Computed values

Calculations on LaCu2GeSi (No. 107) with HSE06 (remark: without LO-TO splitting) yield a highest zone-center phonon of 318 cm-1.
With PET-OMat-S (machine-learned potential), we obtain for ZrNbMo2N4 (No. 25) (remark: without LO-TO splitting) a highest zone-center phonon of 613 cm-1.